Calculated properties

Q: What does r²SCAN shifted to the HSE06 gap give for In6WO12 (R-3)?
A: The absorption threshold for vertical transitions at α = 1 μm⁻¹ is 4.12 eV, the calculated optical absorption onset relative to E_g is 0.41 eV, the absorption threshold for vertical transitions at α = 10 μm⁻¹ is 4.55 eV, the linear absorption coefficient (direct transitions, 589 nm) is 0.00 per μm and the photovoltaic efficiency limit of a 0.5 μm film from direct optical transitions is 0.1 %.

Q: What does r²SCAN shifted to the HSE06 gap give for BaSiTeO6 (P-31c, no. 163)?
A: The absorption threshold for vertical transitions at α = 1 μm⁻¹ is 5.74 eV, the calculated optical absorption onset relative to E_g is 0.42 eV, the absorption threshold for vertical transitions at α = 10 μm⁻¹ is 6.06 eV, the linear absorption coefficient (direct transitions, 589 nm) is 0.00 per μm and the photovoltaic efficiency limit of a 0.5 μm film from direct optical transitions is 0.0 %.

Task: estimate the r²SCAN+rVV10 shifted to the HSE06 gap result for C16H22N4NiO10S2 (P-1).
Answer: absorption threshold for vertical transitions at α = 1 μm⁻¹ 3.96 eV, calculated optical absorption onset relative to E_g 0.26 eV, absorption threshold for vertical transitions at α = 10 μm⁻¹ 4.35 eV, linear absorption coefficient (direct transitions, 589 nm) 0.00 per μm and photovoltaic efficiency limit of a 0.5 μm film from direct optical transitions 0.2 %

Q: What does r²SCAN shifted to the HSE06 gap give for PbAl2S4 (Cccm)?
A: The absorption threshold for vertical transitions at α = 1 μm⁻¹ is 3.76 eV, the calculated optical absorption onset relative to E_g is 0.27 eV, the absorption threshold for vertical transitions at α = 10 μm⁻¹ is 3.93 eV, the linear absorption coefficient (direct transitions, 589 nm) is 0.00 per μm and the photovoltaic efficiency limit of a 0.5 μm film from direct optical transitions is 0.5 %.

Task: estimate the r²SCAN+rVV10 shifted to the HSE06 gap result for H5IO6 (P2_1/c, no. 14).
Answer: absorption threshold for vertical transitions at α = 1 μm⁻¹ 5.19 eV, calculated optical absorption onset relative to E_g 0.51 eV, absorption threshold for vertical transitions at α = 10 μm⁻¹ 5.65 eV, linear absorption coefficient (direct transitions, 589 nm) 0.00 per μm and photovoltaic efficiency limit of a 0.5 μm film from direct optical transitions 0.0 %

Q: What does r²SCAN shifted to the HSE06 gap give for Ba2(HF2)(PF6)F2 (P-1, no. 2)?
A: The absorption threshold for vertical transitions at α = 1 μm⁻¹ is 8.77 eV, the calculated optical absorption onset relative to E_g is 0.39 eV, the absorption threshold for vertical transitions at α = 10 μm⁻¹ is 10.36 eV, the linear absorption coefficient (direct transitions, 589 nm) is 0.00 per μm and the photovoltaic efficiency limit of a 0.5 μm film from direct optical transitions is 0.0 %.

Task: estimate the r²SCAN+U shifted to the HSE06 gap result for KGe2V3O9 (P6_3/mmc, no. 194).
Answer: absorption threshold for vertical transitions at α = 1 μm⁻¹ 3.05 eV, calculated optical absorption onset relative to E_g 0.03 eV, absorption threshold for vertical transitions at α = 10 μm⁻¹ 3.07 eV, linear absorption coefficient (direct transitions, 589 nm) 0.00 per μm and photovoltaic efficiency limit of a 0.5 μm film from direct optical transitions 3.9 %

Q: What does r²SCAN+rVV10 shifted to the HSE06 gap give for KPbInCl6 (P-31c, no. 163)?
A: The absorption threshold for vertical transitions at α = 1 μm⁻¹ is 4.87 eV, the calculated optical absorption onset relative to E_g is 0.13 eV, the absorption threshold for vertical transitions at α = 10 μm⁻¹ is 4.90 eV, the linear absorption coefficient (direct transitions, 589 nm) is 0.00 per μm and the photovoltaic efficiency limit of a 0.5 μm film from direct optical transitions is 0.0 %.

Q: What does r²SCAN shifted to the HSE06 gap give for TlPr(SeO4)2 (R-3, no. 148) (remark: 4f levels left out)?
A: The absorption threshold for vertical transitions at α = 1 μm⁻¹ is 5.74 eV, the calculated optical absorption onset relative to E_g is 0.00 eV, the absorption threshold for vertical transitions at α = 10 μm⁻¹ is 5.90 eV, the linear absorption coefficient (direct transitions, 589 nm) is 0.00 per μm and the photovoltaic efficiency limit of a 0.5 μm film from direct optical transitions is 0.0 %.

Task: estimate the r²SCAN+rVV10 shifted to the HSE06 gap result for SnF2 (Cc).
Answer: absorption threshold for vertical transitions at α = 1 μm⁻¹ 4.35 eV, calculated optical absorption onset relative to E_g 0.33 eV, absorption threshold for vertical transitions at α = 10 μm⁻¹ 4.68 eV, linear absorption coefficient (direct transitions, 589 nm) 0.00 per μm and photovoltaic efficiency limit of a 0.5 μm film from direct optical transitions 0.0 %

Task: estimate the r²SCAN+rVV10 shifted to the HSE06 gap result for (NH4)(N3) (Pmna).
Answer: absorption threshold for vertical transitions at α = 1 μm⁻¹ 5.87 eV, calculated optical absorption onset relative to E_g 0.34 eV, absorption threshold for vertical transitions at α = 10 μm⁻¹ 6.02 eV, linear absorption coefficient (direct transitions, 589 nm) 0.00 per μm and photovoltaic efficiency limit of a 0.5 μm film from direct optical transitions 0.0 %

Q: What does r²SCAN shifted to the HSE06 gap give for TlTbW2O8 (C2/c) (remark: 4f levels left out)?
A: The absorption threshold for vertical transitions at α = 1 μm⁻¹ is 4.42 eV, the calculated optical absorption onset relative to E_g is 0.20 eV, the absorption threshold for vertical transitions at α = 10 μm⁻¹ is 4.68 eV, the linear absorption coefficient (direct transitions, 589 nm) is 0.00 per μm and the photovoltaic efficiency limit of a 0.5 μm film from direct optical transitions is 0.0 %.

Task: estimate the r²SCAN shifted to the HSE06 gap result for K2Mo2O5(SeO3)2 (Pnma, no. 62).
Answer: absorption threshold for vertical transitions at α = 1 μm⁻¹ 4.08 eV, calculated optical absorption onset relative to E_g 0.02 eV, absorption threshold for vertical transitions at α = 10 μm⁻¹ 4.27 eV, linear absorption coefficient (direct transitions, 589 nm) 0.00 per μm and photovoltaic efficiency limit of a 0.5 μm film from direct optical transitions 0.0 %

Task: estimate the r²SCAN shifted to the HSE06 gap result for Rb3PrPm2O6 (C2/m) (remark: 4f levels left out).
Answer: absorption threshold for vertical transitions at α = 1 μm⁻¹ 4.92 eV, calculated optical absorption onset relative to E_g 0.08 eV, absorption threshold for vertical transitions at α = 10 μm⁻¹ 5.31 eV, linear absorption coefficient (direct transitions, 589 nm) 0.00 per μm and photovoltaic efficiency limit of a 0.5 μm film from direct optical transitions 0.0 %

Q: What does r²SCAN+rVV10 shifted to the HSE06 gap give for C12H12IN3O (P-1, no. 2)?
A: The absorption threshold for vertical transitions at α = 1 μm⁻¹ is 4.05 eV, the calculated optical absorption onset relative to E_g is 0.35 eV, the absorption threshold for vertical transitions at α = 10 μm⁻¹ is 4.11 eV, the linear absorption coefficient (direct transitions, 589 nm) is 0.00 per μm and the photovoltaic efficiency limit of a 0.5 μm film from direct optical transitions is 0.0 %.

Q: What does r²SCAN+rVV10 shifted to the HSE06 gap give for Rb4Tb3BiS8 (R-3m) (remark: 4f levels left out)?
A: The absorption threshold for vertical transitions at α = 1 μm⁻¹ is 3.62 eV, the calculated optical absorption onset relative to E_g is 0.50 eV, the absorption threshold for vertical transitions at α = 10 μm⁻¹ is 4.02 eV, the linear absorption coefficient (direct transitions, 589 nm) is 0.00 per μm and the photovoltaic efficiency limit of a 0.5 μm film from direct optical transitions is 0.7 %.

Task: estimate the r²SCAN+rVV10 shifted to the HSE06 gap result for LiCrP2S7 (C2).
Answer: absorption threshold for vertical transitions at α = 1 μm⁻¹ 3.06 eV, calculated optical absorption onset relative to E_g 0.04 eV, absorption threshold for vertical transitions at α = 10 μm⁻¹ 3.47 eV, linear absorption coefficient (direct transitions, 589 nm) 0.00 per μm and photovoltaic efficiency limit of a 0.5 μm film from direct optical transitions 3.7 %

Q: What does r²SCAN+rVV10 shifted to the HSE06 gap give for RbGeIBr2 (P21/m)?
A: The absorption threshold for vertical transitions at α = 1 μm⁻¹ is 3.46 eV, the calculated optical absorption onset relative to E_g is 0.11 eV, the absorption threshold for vertical transitions at α = 10 μm⁻¹ is 3.65 eV, the linear absorption coefficient (direct transitions, 589 nm) is 0.00 per μm and the photovoltaic efficiency limit of a 0.5 μm film from direct optical transitions is 1.3 %.

Task: estimate the r²SCAN+rVV10 shifted to the HSE06 gap result for C16H14CdN6 (P21/c).
Answer: absorption threshold for vertical transitions at α = 1 μm⁻¹ 2.92 eV, calculated optical absorption onset relative to E_g 0.02 eV, absorption threshold for vertical transitions at α = 10 μm⁻¹ 4.63 eV, linear absorption coefficient (direct transitions, 589 nm) 0.00 per μm and photovoltaic efficiency limit of a 0.5 μm film from direct optical transitions 3.8 %

Q: What does r²SCAN shifted to the HSE06 gap give for Rb2K3NpO6 (C2/m)?
A: The absorption threshold for vertical transitions at α = 1 μm⁻¹ is 4.34 eV, the calculated optical absorption onset relative to E_g is 1.01 eV, the absorption threshold for vertical transitions at α = 10 μm⁻¹ is 4.47 eV, the linear absorption coefficient (direct transitions, 589 nm) is 0.00 per μm and the photovoltaic efficiency limit of a 0.5 μm film from direct optical transitions is 0.3 %.

Q: What does r²SCAN shifted to the HSE06 gap give for Nb2Te4O13 (P-1)?
A: The absorption threshold for vertical transitions at α = 1 μm⁻¹ is 4.03 eV, the calculated optical absorption onset relative to E_g is 0.17 eV, the absorption threshold for vertical transitions at α = 10 μm⁻¹ is 4.46 eV, the linear absorption coefficient (direct transitions, 589 nm) is 0.00 per μm and the photovoltaic efficiency limit of a 0.5 μm film from direct optical transitions is 0.0 %.

Task: estimate the r²SCAN shifted to the HSE06 gap result for Ba3Rh2H12 (P-3m1, no. 164).
Answer: absorption threshold for vertical transitions at α = 1 μm⁻¹ 4.31 eV, calculated optical absorption onset relative to E_g 0.25 eV, absorption threshold for vertical transitions at α = 10 μm⁻¹ 4.66 eV, linear absorption coefficient (direct transitions, 589 nm) 0.00 per μm and photovoltaic efficiency limit of a 0.5 μm film from direct optical transitions 0.0 %

Task: estimate the r²SCAN+U+rVV10 shifted to the HSE06 gap result for PbCdMn2Br8 (P2/m, no. 10).
Answer: absorption threshold for vertical transitions at α = 1 μm⁻¹ 3.78 eV, calculated optical absorption onset relative to E_g 0.42 eV, absorption threshold for vertical transitions at α = 10 μm⁻¹ 4.25 eV, linear absorption coefficient (direct transitions, 589 nm) 0.00 per μm and photovoltaic efficiency limit of a 0.5 μm film from direct optical transitions 0.3 %

Q: What does r²SCAN shifted to the HSE06 gap give for GdMoO4F (P2_1/c, no. 14)?
A: The absorption threshold for vertical transitions at α = 1 μm⁻¹ is 5.43 eV, the calculated optical absorption onset relative to E_g is 0.12 eV, the absorption threshold for vertical transitions at α = 10 μm⁻¹ is 5.49 eV, the linear absorption coefficient (direct transitions, 589 nm) is 0.00 per μm and the photovoltaic efficiency limit of a 0.5 μm film from direct optical transitions is 0.0 %.